Simulation summary

| compound | method | energy per atom referenced to the Pca21 structure [meV atom⁻¹] |
|---|---|---|
| anatase hafnium oxide | r2SCAN | 13.02 |